Simulation summary

formula & symmetry & method & mean distance from the Ca site to its 6 nearest neighbours [Å] \\
\hline
CaZnBr4 & P2/m, #10 & rev-vdW-DF2 & 2.867 \\
Sr2CaTeO6 & C2/m, #12 & PBEsol & 2.266 \\